{"compound": "substitutional Cl on Si sites at the Σ11 (113)[1-10] symmetric tilt grain boundary of fluorite-type NiSi2", "system": "Si-site substitution at the site of greatest compression, GB area per solute 0.72 nm²", "method": "DFT (r2SCAN)", "remark": "not checked against measurements; the solute relaxes over 1 Å off that site", "segregation energy relative to a substitutional site in bulk NiSi2 (negative = favorable segregation) [eV]": -0.81}